Compound, System, Method, Remark, Classical turning point at 1000 eV [Å], Classical turning point at 3000 eV [Å]
isolated neutral K–Lu atom pair, "lowest electronic state found, head-on collision, by centre-of-mass energy", scalar-relativistic Hartree-Fock, not checked against measurements, 0.596, 0.4247
isolated neutral P–Rh atom pair, "lowest electronic state found, head-on collision, by centre-of-mass energy", scalar-relativistic LDA, not checked against measurements, 0.537, 0.3663